We ran RPBE//rev-vdW-DF2 on the surface reaction CH₃C(C)CC(CH)CH₂(ads) + O(ads) → CH₂C(C)CC(CH)CH₂(ads) + OH(ads) on Ru(101̄5) and found that its ΔE‡ from the separately adsorbed reactants is 1.46 eV. When the reaction Ti(N(CH3)2)2(CH3)Cl* + H* → Ti(N(CH3)2)2Cl* + CH4* on Al-terminated γ-TiAl(110) is calculated with RPBE//rev-vdW-DF2, the ΔE‡ from the separately adsorbed reactants is 1.15 eV. When the reaction between an adsorbed hydrogen atom and adsorbed Ti(CH₃CH(CH₂)CH₃)F₃ yielding surface-bound TiF₃ and CH₃CH(CH₃)CH₃ on the aluminum-terminated Al₃Ti(110) surface is calculated with rev-vdW-DF2 (remark: this method missed its lab check), the ΔE‡ from the separately adsorbed reactants is 0.77 eV. When WOF₄* + SiH₃* → WOF₃* + SiH₃F* on W(110) is calculated with optB88-vdW//rev-vdW-DF2 (remark: the same calculation in rev-vdW-DF2 missed its lab check), the ΔE‡ from the separately adsorbed reactants is 0.56 eV. We ran rev-vdW-DF2 on the reaction Ta(CH3O)* + H* → Ta* + CH3OH* on N-terminated ε-TaN(10-11) (remark: this method missed its lab check; only an estimate, as no saddle converged) and found that its ΔE‡ from the separately adsorbed reactants is 3.12 eV. When the Ta(CH₃)₃Cl₂* + AlH₃* → Ta(CH₃)₃Cl* + AlH₃Cl* step on the (110) surface of Al₃Ta with Al termination is calculated with rev-vdW-DF2 (remark: this method missed its lab check; an adsorbed state has a lower form, perhaps behind a barrier; a lower path, on which other bonds change too, may exist), the ΔE‡ from the separately adsorbed reactants is 0.93 eV. When the reaction H2O* + O* → 2 OH* on Si-terminated PtSi(011) (axes b < a < c) is calculated with r2SCAN+rVV10//rev-vdW-DF2 (remark: the same calculation in rev-vdW-DF2 missed its lab check; the surface itself rearranges), the ΔE‡ from the separately adsorbed reactants is 0.13 eV. We ran RPBE//rev-vdW-DF2 on the surface reaction CH₂C(O)CHC(CH₂)O(ads) + O(ads) → CH₂C(O)CHC(CH)O(ads) + OH(ads) on Co(0001) and found that its ΔE‡ from the separately adsorbed reactants is 1.54 eV.